First-principles data

Compound & Symmetry & Case & Functional & Calculated band gap [eV] \\
\hline
tetragonal Mg₅SSe₄ & I4/mmm & -1.5% (001) biaxial strain & BLYP & 1.93 \\